Calculated properties

crystal  symmetry  case  experiment  theory  remark  theoretical bandgap energy [eV]
mercurous fluoride (HgF)  I4/mmm, No. 139  -  -  HSE06  -  1.89
HfSi5N8  I-4, No. 82  -  -  PW91  -  3.48
ordered Mg0.5Zn0.5O  R3m, No. 160  uniaxially strained by +1.2% along [11-20]  Mg0.5Zn0.5O (alloy): band gap 4.5 eV (film, metastable solid solution)  GLLB-SC  -  3.73
cristobalite-type boron phosphate  I-4, No. 82  +2.25% (001) biaxial strain  -  LDA  -  7.23
In2S2Te  I4/mmm, No. 139  -  -  AM05+SOC  -  0.00
Mg2CuO3  Immm, No. 71  uniaxially strained by -0.8% along [010]  -  PBE  -  0.00
ordered W0.5Mo0.5Se1.5Te0.5  P3m1, No. 156  -4.5% strain along the [1-100] axis, no transverse cell relaxation  -  HSE06@PBE  -  1.08
MgZnAl4O8  F-43m  -  -  HSE06@PBE  -  6.38
1T-SnSe2  P-3m1  -  band gap 1.0 eV (CdI2 type (C6), indirect)  r²SCAN+D3(BJ)  -  0.95
magnesium metastannate (MgSnO3)  R3m, No. 160  -  MgSnO3 (phase not stated): optical gap 3.38 eV (film, direct allowed, spray-deposited from 1:1 Mg:Sn solution, annealed at 500 C, Tauc plot)  optB88-vdW  -  0.00
MgPbSSe  R3m  -  -  GW (G0W0@PBE)  -  1.30
half-Heusler hafnium nickel tin  F-43m, No. 216  uniaxially strained by -4.5% along [111]  HfNiSn (half-Heusler, F-43m): band gap 0.22 eV (approximate, undoped)  LDA  doubtful: the gap is so narrow that the bands may be crossed or inverted  0.06